Simulation summary

Q: What does vdW-DF-cx give for Y₂OsNiSi₂Ge₂ [Pm, #6] (remark: doubtful: it includes the strain energy of another functional's geometry)?
A: The energy of mixing from Y2OsNiGe4 and Y2OsNiSi4 in the Amm2 structure is 5.102 meV/atom.

Q: What does PET-OMat-S (machine-learned potential) give for Y₂OsNiSi₃Ge [Pm, #6]?
A: The energy of mixing from Y2OsNiGe4 and Y2OsNiSi4 in the Amm2 structure is -27.96 meV/atom.